Simulation summary

According to rev-vdW-DF2, the elementary step SiH2OC(CH3)(CHC(CH3)(O))(ads) → acac(ads) + SiH2(ads) on the Ir(211) surface (acac: acetylacetonate) (remark: the saddle has no imaginary mode on a rigid slab; the barrier may be too low, as DFT didn't follow the whole path) has a stretched O-Si bond length in the TS geometry (bond breaking) of 2.29 angstrom, a q_Bader(ads) at the TS of 0.24 e and a zero-point energy correction to the forward activation energy of -0.05 eV.
According to rev-vdW-DF2, the dissociation of SiH2OCH(CH2N(CH3)2)(CH3)* into dmap* and SiH2* on the Si-terminated NiSi2(111) surface (dmap: 1-dimethylamino-2-propoxide) has a stretched O-Si bond length in the TS geometry (bond breaking) of 2.14 angstrom, a magnitude of the imaginary vibrational wavenumber at the saddle point, slab kept rigid of 42 cm⁻¹, a q_Bader(ads) at the TS of -0.34 e and a zero-point energy correction to the forward activation energy of -0.08 eV.
According to rev-vdW-DF2, the reaction SiOCH(CH2N(CH3)2)(CH3)* → dmap* + Si* on Ni/Si-terminated NiSi(111) (dmap: 1-dimethylamino-2-propoxide) (remark: a lower path, on which other bonds change too, may exist; a much lower path may exist) has a stretched O-Si bond length in the TS geometry (bond breaking) of 2.16 angstrom, a magnitude of the imaginary vibrational wavenumber at the saddle point, slab kept rigid of 51 cm⁻¹, a q_Bader(ads) at the TS of -0.50 e and a zero-point energy correction to the forward activation energy of -0.04 eV.
At the rev-vdW-DF2 level, the dissociation of adsorbed SiI3OH into adsorbed SiI3 and OH on the Si-terminated Mo3Si(110) surface (remark: DFT didn't follow the whole path) shows a stretched O-Si bond length in the TS geometry (bond breaking) of 1.84 angstrom, a magnitude of the imaginary vibrational wavenumber at the saddle point, slab kept rigid of 88 cm⁻¹, a q_Bader(ads) at the TS of -1.00 e and a zero-point energy correction to the forward activation energy of -0.03 eV.
At the rev-vdW-DF2 level, the elementary step *SiH3OC(CH3)(CHC(CH3)(O)) → *acac + *SiH3 over Si-terminated RhSi(011) (MnP-type cell with b < a < c) (acac: acetylacetonate) (remark: DFT didn't follow the whole path) shows a stretched O-Si bond length in the TS geometry (bond breaking) of 2.18 angstrom, a magnitude of the imaginary vibrational wavenumber at the saddle point, slab kept rigid of 484 cm⁻¹, a q_Bader(ads) at the TS of -0.71 e and a zero-point energy correction to the forward activation energy of -0.08 eV.
At the rev-vdW-DF2 level, SiHOH(ads) → OH(ads) + SiH(ads) on Ru(10-15) (remark: the barrier may be far too high, as the path may not begin at the reactant's lowest pose) shows a stretched O-Si bond length in the TS geometry (bond breaking) of 2.18 angstrom, a magnitude of the imaginary vibrational wavenumber at the saddle point, slab kept rigid of 211 cm⁻¹, a q_Bader(ads) at the TS of 0.09 e and a zero-point energy correction to the forward activation energy of 0.01 eV.
According to rev-vdW-DF2, the reaction SiO* → O* + Si* on Mo/Si-terminated tetragonal MoSi2(110) has a stretched O-Si bond length in the TS geometry (bond breaking) of 2.34 angstrom, a magnitude of the imaginary vibrational wavenumber at the saddle point, slab kept rigid of 142 cm⁻¹, a q_Bader(ads) at the TS of -1.12 e and a zero-point energy correction to the forward activation energy of -0.02 eV.
According to rev-vdW-DF2, the elementary step *SiCl2OC(CH3)(CHC(CH3)(O)) → *acac + *SiCl2 over CoSi2(111) (Si-terminated) (acac: acetylacetonate) has a stretched O-Si bond length in the TS geometry (bond breaking) of 2.36 angstrom, a magnitude of the imaginary vibrational wavenumber at the saddle point, slab kept rigid of 120 cm⁻¹, a q_Bader(ads) at the TS of -0.86 e and a zero-point energy correction to the forward activation energy of -0.04 eV.
At the rev-vdW-DF2 level, the cleavage of adsorbed SiH2OC(CF3)(CHC(CF3)(O)) into surface-bound hexafluoroacetylacetonate and SiH2 on the (111) face of copper (hfac: hexafluoroacetylacetonate) shows a stretched O-Si bond length in the TS geometry (bond breaking) of 2.69 angstrom, a magnitude of the imaginary vibrational wavenumber at the saddle point, slab kept rigid of 32 cm⁻¹, a q_Bader(ads) at the TS of -0.57 e and a zero-point energy correction to the forward activation energy of -0.05 eV.